DFT results

Crystal; Symmetry; Theory; Remark; Theoretical DD-RSH-CAM E_g(min. direct) − E_g(fundamental) [eV]
AgBr; P4/nmm; DD-RSH-CAM with spin-orbit coupling; -; 0.17
Ga2TeSe; R3m; DD-RSH-CAM with spin-orbit coupling; -; 0.00
germanium disulfide; C2/c; DD-RSH-CAM with spin-orbit coupling; -; 0.00
niobium oxynitride; Pbca; DD-RSH-CAM with spin-orbit coupling; -; 0.02
VKCl₆; I4̄; DD-RSH-CAM; -; 0.02
PbCa₂S₃; P3̄m1; DD-RSH-CAM with spin-orbit coupling; -; 0.00
Sc₂LuNdO₆; Ibca; DD-RSH-CAM; 4f levels left out; 0.09
MgNaBr₂Cl; Pnma; DD-RSH-CAM with spin-orbit coupling; -; 0.00
PtGeS; Pca2₁; DD-RSH-CAM with spin-orbit coupling; -; 0.55
NbMg₂LaN₄; Pnma; DD-RSH-CAM with spin-orbit coupling; -; 0.10
Sc₄Ba₃O₉; R3̄; DD-RSH-CAM with spin-orbit coupling; -; 0.25
antimony pentasulfide; P2₁/c; DD-RSH-CAM with spin-orbit coupling; -; 0.16
lanthanum oxybromide; P4/nmm; DD-RSH-CAM with spin-orbit coupling; -; 0.00
NaC₅AsO; R3m; DD-RSH-CAM with spin-orbit coupling; -; 0.60
In₄LaRbI₈; I4̄; DD-RSH-CAM with spin-orbit coupling; -; 0.16
LaTlS₂; R3̄m; DD-RSH-CAM with spin-orbit coupling; -; 0.49
NbTlO₂F₂; Cc; DD-RSH-CAM with spin-orbit coupling; -; 0.03
Cd3TeO6; R-3; DD-RSH-CAM with spin-orbit coupling; -; 0.07
TiMgN₂; I4̄2d; DD-RSH-CAM; -; 0.52
chalcopyrite CuGaS2; I-42d; DD-RSH-CAM with spin-orbit coupling; -; 0.00
BeMgO₂; I4̄2d; DD-RSH-CAM; -; 0.00
tetragonal perovskite rubidium tantalate; P4mm; DD-RSH-CAM with spin-orbit coupling; -; 0.65
TaCuRb₂Te₄; Fddd; DD-RSH-CAM with spin-orbit coupling; -; 0.31
BeSnP₂O₈; C2; DD-RSH-CAM with spin-orbit coupling; -; 0.06
HfSnO4; P2/c; DD-RSH-CAM with spin-orbit coupling; -; 0.04
GeSi₅; I4̄m2; DD-RSH-CAM with spin-orbit coupling; -; 0.08
LaInS2; R-3m; DD-RSH-CAM with spin-orbit coupling; -; 0.58
Be₂ZnSe₃; I4̄m2; DD-RSH-CAM with spin-orbit coupling; -; 0.31
NH₈In₈PI₁₀; Pm; DD-RSH-CAM with spin-orbit coupling; -; 0.01
Mg4Zr13O30; P-1; DD-RSH-CAM with spin-orbit coupling; -; 0.08
boron subarsenide (B₆As); -; DD-RSH-CAM with spin-orbit coupling; -; 0.17
SrBiScHfO6; Pc; DD-RSH-CAM with spin-orbit coupling; -; 0.35